Computed values

formula	space group	case	theory	remark	theoretical band-gap energy [eV]	observed
(112̄0)-oriented In₄AlN₃P₂ surface	R3m, #160	7.3 Å film	BEEF-vdW	-	0.68	-
Lu₂PdCu	Pmc2₁, #26	-	rMS-RPBEl	-	0.00	-
TaNb₃Ru₁₂	Im3̄m, #229	-	revTPSS	-	0.00	-
ScInCrF6	C2	(100) surface, 5.8 Å film	HSE	-	4.38	-
(112̄0)-oriented Ru₂Co surface	P6̄m2, #187	6.6 Å film	HSEsol	-	0.00	-
MgAsSe₃	R3̄, #148	-	CAM-B3LYP	-	5.20	-
(100)-oriented Y₂HfGa₂ surface	P4/mbm, #127	18.2 Å film	HSE	-	0.00	-
Mg2TaN3	C2/c	(110) surface, 9.9 Å film	r²SCAN	-	2.34	-
Y₆SiC₂I₆	C2/m, #12	-	TPSSh	-	0.91	-
(110)-oriented CoPt₂ surface	I4/mmm, #139	5.7 Å film	HSE	-	0.00	-
(112̄0)-oriented Y₂NiAs₂ surface	P6₃/mmc, #194	4.0 Å film	HSE	-	1.25	-
TlCrO2Cl2	Pmm2	-	LDA+U	-	1.21	-
(101)-oriented CuSn₄ surface	P4/nbm, #125	4.3 Å film	r2SCAN+SOC	-	0.00	-
WO₃ (tungsten(VI) oxide)	Cc, #9	-	HSE	-	2.36	WO3 (P21/c): band gap = 2.7 eV (n-type)
SnS (tin monosulfide)	P4/nmm, #129	(001) surface plane, 23.0 Å film	DFT-LDA	-	0.60	bulk SnS (α, herzenbergite): band gap = 1.1 eV (bulk)
(110)-oriented Mg₄GaSn₅ surface	P4/mmm, #123	7.1 Å film	r²SCAN	-	0.00	-
(110)-oriented Ba₂PN₃ surface	Cmcm, #63	10.9 Å film	TASK	doubtful: the result may have an error that comes from the set-up or the analysis	1.75	-
Ti2Fe	I4/mmm	(101) surface, 8.4 Å film	HSE	-	0.00	-
(112̄0)-oriented NiSnSb₂ surface	P3m1, #156	8.2 Å film	r²SCAN	-	0.00	-
WAlO₄	C2/m, #12	-	r2SCAN+rVV10	-	1.41	-
Fe₅Si	P4/mmm, #123	-	HSEsol	-	0.00	-
SrRh₂SiGe	P4/nmm, #129	-	GGA-PBEsol	-	0.00	-
(101)-oriented Ba₃Cu₂O₆ surface	I4/mmm, #139	11.5 Å film	GGA-PBEsol	-	0.00	-
(001)-oriented NbV₂Ga₂ surface	C2/m, #12	9.7 Å film	HSE03	-	0.00	-
(110)-oriented Sc₂CuS surface	Cmcm, #63	10.5 Å film	MS-B86bl	-	0.00	-
Ir4SbAs3S4	R3	-	HSE	-	2.30	-
(110)-oriented V₂NiCu surface	P4/mmm, #123	8.8 Å film	HSE	-	0.00	-
(100)-oriented Zr₂PtGa₂ surface	P4/mbm, #127	6.5 Å film	HSE	-	0.00	-
NiNb₂S₆	C2/m, #12	-	HSE	-	0.00	-
Hf₄NbS₁₀	C2/m, #12	2D sheet, 2 layers	rVV10	-	0.00	-
TiTaNbRu3	P4mm	(110) surface, 6.5 Å film	GGA-PBEsol	-	0.00	-
Nb2PdSi2	P4/mbm	-	HSE	-	0.00	-